Calculated properties

Ir3In (space group I4/mmm) / PBEsol / orientationally averaged ρλ figure of merit 19.08 10⁻¹⁶ Ω m² / product of resistivity and electron mean free path in the ab plane 16.43 10⁻¹⁶ Ω m² / c-axis resistivity–mean free path product 28.13 10⁻¹⁶ Ω m² / polycrystalline Poisson's ratio ν (Hill average) 0.305 / polycrystalline longitudinal sound velocity 4.883 km/s / transverse sound velocity vt of the polycrystalline aggregate 2.588 km/s
C₂ClNO (space group P-1, #2), at 1.5 GPa / HSE06+D3(BJ) / lowest ω_opt(Γ) (< 0 if imaginary) 72.14 1/cm
Y₃AlC (space group Pm-3m, #221) / r²SCAN / theoretical electronic band gap 0.0 eV
LaSc₂Ga₃ (space group P4/mmm, #123), under biaxial strain of +0.8% in the (001) plane / PBEsol / lowest ω_opt(Γ) (< 0 if imaginary) 77.78 1/cm
Mg₃Te₂S (space group Cc, #9), under biaxial strain of +1.5% in the (001) plane / M05-2X / theoretical electronic band gap 5.0 eV
ordered TiS₀.₅Se₁.₅ (space group Pm, #6) / r²SCAN (remark: doubtful: it includes the strain energy of another functional's geometry) / formation energy from the elements -1.4 eV per atom
Hf₄Si₃GeS₄ (space group I-42m, #121) / rVV10 / formation energy from the elements -1.1 eV per atom
Y₂ScInN₄ (space group Cmmm, #65), biaxially strained by +2.4% in the (001) plane, cell otherwise fixed / PBEsol (remark: without LO-TO splitting) / ω_max(Γ) 580 1/cm
tilasite (CaMgAsO₄F) / r²SCAN / εs 10
V₃Al (space group Pm-3n, #223), +1.5% axial strain in the [110] direction / LDA / DOS within ~0.2 eV of EF 1.603 states/eV per atom / maximum spin magnetic moment on a single atom 0.000 Bohr magnetons
ZrTi3Au4Al4 (space group C2/m) / PET-OMat-S (machine-learned potential) / Debye temperature from elastic constants 317.8 K
MgZn4S5 (space group I-4) / PET-OMAD-S (machine-learned potential) / modulus of rigidity (Hill average) 28.97 GPa / E_VRH 76.55 GPa / stiffness matrix element C11 102.5 GPa / stiffness matrix element C12 51.26 GPa / stiffness matrix element C13 59.71 GPa / stiffness matrix element C33 94.96 GPa
SrMg₅ (space group P6/mmm, #191), at the lattice parameters of SrIn₅ / rev-vdW-DF2 / DOS within ~0.2 eV of EF 0.450 states/eV per atom
Ni₃GaSi₂ (space group P6/mmm, #191) / MACE-MPA-0 (machine-learned potential) / modulus of rigidity (Hill average) 90.28 GPa / E_VRH 228.2 GPa / stiffness matrix element C11 270.8 GPa / stiffness matrix element C12 89.70 GPa / stiffness matrix element C13 85.83 GPa / stiffness matrix element C33 404.4 GPa
YInCu₂Te₄ (space group P2/m, #10) / r²SCAN / formation energy from the elements -0.6 eV per atom
V2Cu (space group Fmmm) / PBEsol / B0 186 GPa